DFT results

formula  space group  system  functional  remark  result
tetragonal SnGa6  P4/nbm  -  HSE06 hybrid DFT  doubtful: it includes the strain energy of another functional's geometry  E_form 0.08 eV per atom
tetragonal YMg5Ba4  P4/mmm  -  optPBE-vdW  -  DOS within ~0.2 eV of E_F 0.884 states/eV per atom
orthorhombic InSc2Mg (110) surface  Pmmm  7.7 Å film  vdW-DF-cx  -  DOS within ~0.2 eV of E_F 1.349 states/eV per atom
monoclinic Ta2Se3 (010) surface  P2_1/m  10.1 Å film  HSE12  -  theoretical min. direct gap 0.690 eV
cubic Cu3MnTe4  P-43m  -  MACE-MPA-0 (machine-learned potential)  -  Hill shear modulus 13.16 GPa; VRH-averaged elastic modulus E 33.12 GPa; elastic tensor component C11 37.84 GPa; elastic tensor component C12 15.33 GPa; elastic tensor component C44 14.61 GPa; VRH Poisson's ratio 0.258
Ca3Pd4Sn2  C2/m  Ga substituting for Sn, 1 in 8  r2SCAN meta-GGA  -  unit-cell parameter a 10.36 angstrom; lattice parameter b 4.508 angstrom; cell parameter along the c axis 8.744 angstrom; average bond length at the dopant site (5 nearest neighbors) 2.580 angstrom; change in cell volume per atom -0.926 %
trigonal Nb6CN2 (10-10) surface  P-31m  13.8 Å film  HSE06 hybrid DFT  doubtful: it includes the strain energy of another functional's geometry  surface energy σ 2.89 J/m²
rhombohedral ZrCaO3 (11-20) surface  R3c  11.3 Å film  MS1  doubtful: it includes the strain energy of another functional's geometry  surface energy σ 1.21 J/m²
MnPSe4  C2/m  -  HSE12s  -  DOS within ~0.2 eV of E_F 0.357 states/eV per atom; spin polarisation in the vicinity of the Fermi level 15.99 %; largest local magnetic moment (spin contribution) 3.917 μ_B
cubic NiAc2MgO6  Fm-3m  S-on-O substitution, 1 in 24  PBEsol+U  -  theoretical largest spacing between adjacent energy levels near the Fermi level 0.495 eV; theoretical E_LUMO − E_HOMO 0.495 eV
tetragonal RhHf5Sb2 (101) surface  I4/mcm  9.8 Å film  PET-MAD-S 1.6 (machine-learned potential)  -  surface energy σ 1.72 J/m²
rhombohedral TiZr3S8  R-3m  2D sheet, 2 layers  DFT-LDA  -  theoretical min. direct gap 0.450 eV
hexagonal Mo3TaS6Se2  P-6m2  Cl-on-S substitution (site 3 of 3), 1 in 18  rVV10  -  DOS within ~0.4 eV of E_F 0.396 states/eV per atom
hexagonal AlAgCo2 (11-20) surface  P-6m2  5.3 Å film  r2SCAN meta-GGA  -  electron work function 4.23 eV
Ba8Sr2Ca  P-1  neutral Ba vacancy (next to 7 Ba and 1 Sr), 33-atom cell, from the pure elements  DFT (PBEsol)  -  defect formation energy 0.90 eV
MgAuP  P3m1  neutral Mg-on-Au antisite (3-fold site), 24-atom cell  PBEsol+D3(BJ)  -  DOS within ~0.4 eV of E_F 0.192 states/eV per atom